First-principles data

When an O atom (bonded to 1 Ga and 3 Zn; 2.26 Å from the defect) at an O vacancy (charge +2; the missing O was bonded to 1 In, 1 Ga and 2 Zn; nearest metals Ga at 2.0 Å, Zn at 2.1 Å, Zn at 2.2 Å, In at 2.4 Å and Ga at 3.5 Å) in am-InGaZnO4 is calculated with DFT (r2SCAN) (remark: such values missed their lab check; a learned potential made the glass), the electric quadrupole coupling constant C_Q of the O-17 nucleus is -3.18 MHz and the electric-field-gradient (EFG) asymmetry η is 0.86.